| crystal | case | functional | remark | result |
|---|---|---|---|---|
| clean MgO(100) | surface Mg atom (bonded to 5 O, and to C of the adsorbate; 0.1 Å above the adsorbate-free surface's top heavy atom) beside intact adsorbed CF2, coverage 0.71 per nm² | PBEsol ΔSCF on r2SCAN+rVV10 geometries | its lab check passed, but had no case like this; its calibration, in a metal, may not carry over; at best metastable, as a reacted form is lower | magnesium 2p3/2 ionisation energy referred to the adsorbate-free surface's vacuum level after calibration against a single measured line 53.35 eV |
| bare AlN(10-10) | Mg atom (bonded to 4 C, and to 2 N and Al of the surface) of intact adsorbed MgCp2, coverage 1.08 per nm² | PBEsol ΔSCF on r2SCAN+rVV10 geometries | its lab check passed, but had no case like this; partly dissociated, with a bond stretched by over 18%; its calibration, in a metal, may not carry over | magnesium 2p3/2 ionisation energy referred to the adsorbate-free surface's vacuum level after calibration against a single measured line 55.63 eV |
| HfO2 (amorphous, 6.7 surface OH per nm²) | Mg atom (bonded to 6 C, and to 2 O of the surface) of intact adsorbed MgCp2, coverage 0.84 per nm² | r2SCAN ΔSCF on r2SCAN+rVV10 geometries | its lab check passed, but had no case like this; one small patch, and a learned potential made the glass; partly dissociated, with a bond stretched by over 18%; its calibration, in a metal, may not carry over | magnesium 2p3/2 ionisation energy referred to the adsorbate-free surface's vacuum level after calibration against a single measured line 54.64 eV |
| bare (010) surface of NiSi (space group Pnma, b < a and b < c) | Mg atom (bonded to 5 C, and to 2 Ni and Si of the surface) of intact adsorbed MgCp2, coverage 0.89 per nm² | PBEsol ΔSCF on r2SCAN+rVV10 geometries | its lab check passed, but had no case like this; the thin slab distorts; the surface is metastable, as it has a lower form; partly dissociated, with a bond stretched by over 18%; its calibration, in a metal, may not carry over; at best metastable, as a reacted form is lower | Mg 2p3/2 core-electron binding energy (CEBE) from E_F on a scale anchored to one measured line 50.31 eV |
| pristine am-InGaZnO4 surface | Mg atom (in C5H5Mg; bonded to 3 C, and to 3 O of the surface) of reacted MgCp2 (split into C5H5Mg (on O and Zn) and C5H5 (on In)), coverage 0.86 per nm² | r2SCAN ΔSCF on r2SCAN+rVV10 geometries | its lab check passed, but had no case like this; one small patch, and a learned potential made the glass; its calibration, in a metal, may not carry over; other products may be lower | magnesium 2p3/2 ionisation energy referred to the adsorbate-free surface's vacuum level after calibration against a single measured line 56.07 eV |
| α-cristobalite SiO2(101) with 4.9 single silanols per nm² | Mg atom (bonded to 7 C, and to O of the surface) of intact adsorbed MgCp2, coverage 0.61 per nm² | PBEsol ΔSCF on r2SCAN+rVV10 geometries | its lab check passed, but had no case like this; partly dissociated, with a bond stretched by over 18%; its calibration, in a metal, may not carry over | magnesium 2p3/2 ionisation energy referred to the adsorbate-free surface's vacuum level after calibration against a single measured line 56.21 eV |
| Si(100)-2×1 surface saturated with H–Si–Si–NH2 dimers, all oriented the same way within a row | Mg atom (bonded to 7 C, and to 2 N of the surface) of intact adsorbed MgCp2, coverage 0.85 per nm² | r2SCAN ΔSCF on r2SCAN+rVV10 geometries | its lab check passed, but had no case like this; partly dissociated, with a bond stretched by over 18%; its calibration, in a metal, may not carry over | magnesium 2p3/2 ionisation energy referred to the adsorbate-free surface's vacuum level after calibration against a single measured line 54.42 eV |
| β-Si3N4(0001) slab terminated by 6.0 NH2 and 6.0 NH per square nanometer of surface | Mg atom (bonded to 7 C, and to N of the surface) of intact adsorbed MgCp2, coverage 0.67 per nm² | r2SCAN ΔSCF on r2SCAN+rVV10 geometries | its lab check passed, but had no case like this; partly dissociated, with a bond stretched by over 18%; its calibration, in a metal, may not carry over | magnesium 2p3/2 ionisation energy referred to the adsorbate-free surface's vacuum level after calibration against a single measured line 54.72 eV |
| clean RuAl(110) | Mg atom (bonded to 4 C, and to 2 Ru of the surface) of intact adsorbed MgCp2, coverage 1.00 per nm² | PBEsol ΔSCF on r2SCAN+rVV10 geometries | its lab check passed, but had no case like this; partly dissociated, with a bond stretched by over 18%; its calibration, in a metal, may not carry over; at best metastable, as a reacted form is lower | Mg 2p3/2 core-electron binding energy (CEBE) from E_F on a scale anchored to one measured line 50.06 eV |